Computed values

a-Al2O3 with a surface OH coverage of 7.2 per nm², SiH4 adsorbed, simulation cell cross-section 1.11 nm² by rev-vdW-DF2//r²SCAN+rVV10 (remark: not checked against measurements; includes a surface proton's move; one patch of a glass that a learned potential made; the slab has a lower form) => ΔE_ads for the molecularly adsorbed state (negative = stable) -0.36 eV
Cu2O(100) with 5.6 bridging OH/nm² (model of native copper oxide), MoCl5 adsorbed, simulation cell cross-section 1.43 nm² by optB88-vdW//r²SCAN+rVV10 (remark: not checked against measurements; an electron probably moves on adsorption; includes a rearrangement of the surface) => ΔE_ads for the molecularly adsorbed state (negative = stable) -2.10 eV
bare Co(0001), tricarbonyl(trimethylenemethane)ruthenium adsorbed on a full inhibitor layer of ethanol (bound by EtOH → C2H5O* + ½ H2; 5.4 per nm²), less one molecule per cell,, 1.47 nm² cell by rev-vdW-DF2//r²SCAN+rVV10 (remark: not checked against measurements; the reference layer relaxed to a lower form) => ΔE_ads for the molecularly adsorbed state (negative = stable) -0.41 eV
amorphous Si3N4 with surface densities of 4.3 NH2 and 4.3 NH per nm², tricarbonyl(trimethylenemethane)ruthenium adsorbed, simulation cell cross-section 1.16 nm² by rev-vdW-DF2//r²SCAN+rVV10 (remark: not checked against measurements; one patch of a glass that a learned potential made; the slab has a lower form) => ΔE_ads for the molecularly adsorbed state (negative = stable) -0.58 eV